Compound	Case	Functional	Remark	Thermodynamically stable charge state across the entire band gap of Si [e]
near-interface Si dangling bond backed by three O, SiO2 on Si(111)	4.8 Å from interface 2 on the amorphous SiO2 side	TASK	one site in one model; shallow levels aren't counted	0.00